Formula, System, Method, Remark, Result
gaseous Ni(O2CH)2, name: bis(formato)nickel, CCSD(T)//ωB97X-D3(BJ), not checked against measurements; a ground state's spin is unsure, vertical ionization potential 11.10 eV; vertical EA 1.25 eV; adiabatic electron affinity 2.03 eV
gaseous SbCl2(NHtBu), name: (tert-butylamido)dichloroantimony, B2GP-PLYP-D3(BJ)//ωB97X-D3(BJ), not checked against measurements, vertical ionization potential 9.07 eV; adiabatic electron affinity 1.45 eV; VDE of the anion 2.73 eV
gaseous OsF5, name: osmium pentafluoride, CCSD(T)//ωB97X-D3(BJ), not checked against measurements; a large triples correction, vertical ionization potential 11.83 eV
gaseous VCp(OH), name: (cyclopentadienyl)(hydroxo)vanadium, ωB97M-V//ωB97X-D3(BJ), not checked against measurements, vertical ionization potential 7.05 eV; IE_ad 6.91 eV
gaseous SnMe3(SMe), name: (methanethiolato)trimethyltin, CCSD(T)//ωB97X-D3(BJ), not checked against measurements, vertical ionization potential 8.45 eV; IE_ad 8.14 eV
gaseous YH(OiPr)2, name: hydridodiisopropoxoyttrium, r2SCAN-D4//ωB97X-D3(BJ), not checked against measurements, vertical ionization potential 8.05 eV; adiabatic ionization potential with rearrangement of the cation 6.99 eV; vertical EA 0.49 eV; adiabatic electron affinity 0.71 eV; VDE of the anion 0.80 eV
gaseous Co(CO)2(NO)(PMe3), name: dicarbonyl(nitrosyl)(trimethylphosphine)cobalt, B2GP-PLYP-D3(BJ)//ωB97X-D3(BJ), not checked against measurements, vertical ionization potential 7.16 eV; IE_ad 6.85 eV; adiabatic electron affinity -0.02 eV; VDE of the anion 0.74 eV
gaseous InMe2(iPr-amd), "name: (N,N'-diisopropylacetamidinato)dimethylindium", B2GP-PLYP-D3(BJ)//ωB97X-D3(BJ), not checked against measurements, vertical ionization potential 7.43 eV; IE_ad 7.10 eV
gaseous SbCl3(OMe2), name: trichloro(dimethyl ether)antimony, PBE0-D3(BJ)//ωB97X-D3(BJ), not checked against measurements, vertical ionization potential 9.67 eV; IE_ad 9.19 eV; vertical EA 0.20 eV; AEA to a weakly bound anionic complex of fragments 1.74 eV; vertical detachment energy of the anion (weakly bound fragments) 3.65 eV
gaseous TaCl4(hfac), name: tetrachloro(hexafluoroacetylacetonato)tantalum, r2SCAN-D4//ωB97X-D3(BJ), not checked against measurements, vertical ionization potential 10.04 eV; IE_ad 9.74 eV; vertical EA 2.88 eV; adiabatic electron affinity 3.46 eV; VDE of the anion 3.96 eV
gaseous GeMe2(NMe2), name: (dimethylamido)dimethylgermanium, CCSD(T)//ωB97X-D3(BJ), not checked against measurements, vertical ionization potential 6.55 eV; IE_ad 5.66 eV; vertical EA 0.66 eV; adiabatic electron affinity 1.34 eV; VDE of the anion 2.15 eV
gaseous Co(CF3)(CO)4, name: tetracarbonyl(trifluoromethyl)cobalt, B2GP-PLYP-D3(BJ)//ωB97X-D3(BJ), not checked against measurements; the double hybrid and the other functionals disagree, vertical ionization potential 10.06 eV; IE_ad 9.59 eV
gaseous TaF5(PH3), name: pentafluoro(phosphine)tantalum, CCSD(T)//ωB97X-D3(BJ), not checked against measurements, vertical ionization potential 12.09 eV; adiabatic IP (cation fragments into a weakly bound complex) 9.88 eV; vertical EA 0.03 eV; adiabatic electron affinity 0.82 eV; VDE of the anion 1.64 eV
gaseous ReOF5, name: pentafluorooxorhenium, CCSD(T)//ωB97X-D3(BJ), not checked against measurements, vertical ionization potential 14.76 eV; IE_ad 12.99 eV; vertical EA 4.14 eV; adiabatic electron affinity 4.59 eV
gaseous TeH(NiPr2), name: (diisopropylamido)hydridotellurium, PBE0-D3(BJ)//ωB97X-D3(BJ), not checked against measurements, vertical ionization potential 7.87 eV; AEA to a weakly bound anionic complex of fragments 0.84 eV; vertical detachment energy of the anion (weakly bound fragments) 2.28 eV
gaseous CoCp(PF3), name: (cyclopentadienyl)(trifluorophosphine)cobalt, ωB97M-V//ωB97X-D3(BJ), not checked against measurements, vertical ionization potential 7.60 eV; adiabatic electron affinity 1.12 eV; VDE of the anion 1.92 eV